Computed values

1. Si (silicon) (Fd-3m), substitutional Ta on the Si site at a perfect screw dislocation, Burgers vector 1/2⟨110⟩, line along ⟨110⟩, core structure: glide set, reconstructed with a double period, one defect per 15.4 Å of line: HSE06 on r²SCAN geometries (remark: the same calculation in r2SCAN missed its lab check) dislocation binding energy of the defect with charge 0, positive if attractive 1.62 eV, dislocation binding energy of the defect with charge +1, positive if attractive 1.56 eV, dislocation binding energy of the defect with charge -1, positive if attractive 1.60 eV
2. SiC (P63mc), Cl on C's site at the C core of the basal 90° Shockley partial, 4H polytype, Burgers vector 1/3⟨1-100⟩, line along ⟨11-20⟩, glide plane (0001), core structure: glide set, with the single-period reconstruction, one defect per 12.3 Å of line: HSE06 on r²SCAN geometries (remark: the same calculation in r2SCAN missed its lab check in Si; the clean core has a lower form, which was corrected for) binding energy to the dislocation (positive = attractive) for a mid-gap Fermi level, charge state +1 at the core and +3 in the bulk 2.83 eV, dislocation binding energy of the defect with charge +2, positive if attractive 2.90 eV, dislocation binding energy of the defect with charge +1, positive if attractive 3.76 eV, dislocation binding energy of the defect with charge -1, positive if attractive 4.29 eV